crystal & space group & system & method & remark & isotropic hyperfine coupling constant of ¹⁷⁷Hf [MHz] & ¹⁷⁷Hf dipolar HFC A_dip (A∥ = A_iso + 2A_dip) [MHz] \\
\hline
monoclinic HfO2 & P21/c & Si on Hf's site next to a vacancy of Hf, charge -3, spin 1/2, about C1 symmetry, nucleus: Hf with 7 O at 2.02 to 2.26 Å, 3.65 Å from the atom with the most spin & PBEsol on HSE06 geometries & the isotropic part lacks core polarization & -2.50 & 0.04 \\